First-principles data

The etch step (*GeH)(*Si)2Si(OH) + HF(g) + HF(g) → (*Si)2SiF(OH) + *GeH2 + HF(g) (HF breaking the Si-Ge dimer bond, with a second HF as the proton's relay) on dimerized Si$_{0.5}$Ge$_{0.5}$(100) with OH at the Si end and H at the Ge end of each dimer, on alternating sides of the row (at the Si that starts bonded to O at 1.66, Si at 2.35, Si at 2.36 and Ge at 2.47 Å, whose 2.47 Å bond breaks, 1.22 nm² cell) was studied in r2SCAN+rVV10 (remark: one random arrangement of the alloy), where its ΔZPE‡ (relative to the adsorbed state) equals -0.15 eV, its ZPE correction to E$_{TS}$ (referenced to the separated reactants) equals 0.02 eV, its vibrational zero-point term in the energy of co-adsorption of both unreacted molecules equals 0.16 eV and its ΔZPE of reaction (isolated reactants to isolated products) equals 0.03 eV.

Within r2SCAN+rVV10, the reaction N-SiH2(NMe2)* + NH3 → N-SiH2(NH2)* + HNMe2 (co-reactant's ligand exchange; following N-H* + SiH2(NMe2)2 → N-SiH2(NMe2)* + HNMe2; the grafted Si is bonded to one NH of the surface) on β-phase Si$_3$N$_4$(0001) at coverages of 6.0 NH$_2$ nm⁻² and 6.0 NH nm⁻² (1.50 nm² cell) is found to have a zero-point correction to the barrier height measured from the adsorbed reactants of -0.04 eV, a ΔZPE‡ relative to the separated reactants of -0.02 eV, a zero-point vibrational energy (ZPVE) correction to the adsorption energy prior to reaction of 0.03 eV and a ΔZPE (separated reactants → separated products) of 0.04 eV.

The reaction O-WF5* + H2 → O-WHF4* + HF (co-reactant's ligand exchange; following O-H* + WF6 → O-WF5* + HF; the grafted W is bonded to one O of the surface) on α-cristobalite SiO$_2$(101) with 4.9 single Si-OH groups per nm² (1.63 nm² cell) was studied in r2SCAN+rVV10, where its ΔZPE‡ (transition state minus adsorbed state) equals 0.09 eV, its zero-point correction to E$_{TS}$, with the separated reactants as the zero of energy equals 0.14 eV, its ZPE contribution to the adsorption energy of the precursor state before reaction equals 0.06 eV and its ΔZPE of reaction (separated reactants → separated products) equals 0.15 eV.

The reaction AlCl3(g) → AlCl2* + Cl* (dissociative adsorption; AlCl2 goes to the N atom and Cl to the In atom) at two bonded surface atoms (bare In and bare N) on clean InN (10-10) facet (1.61 nm² cell) was studied in r2SCAN+rVV10 (remark: the saddle may be that of another motion), where its ΔZPE‡ (transition state minus adsorbed state) equals -0.01 eV and its zero-point correction to E$_{TS}$, with the separated reactants as the zero of energy equals 0.03 eV.

The etch step *NbBr2 + *Br → NbBr3(g) (the Nb is an adatom, and takes Br from the terrace) on Nb(110) with 0.8 Br per nm² on its terrace (1.23 nm² cell) was studied in r2SCAN+rVV10, where its zero-point vibrational energy correction to the activation barrier equals -0.01 eV.

The reaction O-H* + BCl3 → O-BCl2* + HCl (first ligand exchange) on hydroxylated monoclinic HfO$_2$(-111) surface bearing 2.3 terminal OH and 2.3 bridging OH per nm² (1.31 nm² cell) was studied in r2SCAN+rVV10 (remark: other bonds change too; the saddle may be that of another motion), where its zero-point correction to the barrier height measured from the adsorbed reactants equals -0.13 eV.

The reaction PH2* + H* → PH* + H2(g) (elimination from an adsorbed fragment; the group's H leaves with the other site's H) at neighbouring atoms of two dimers in one row (Ge-PH2 and Ge-H) on otherwise hydrogen-terminated Ge(001) 2x1 surface (2.56 nm² cell) was studied in r2SCAN+rVV10, where its ZPVE correction to the activation barrier equals -0.13 eV.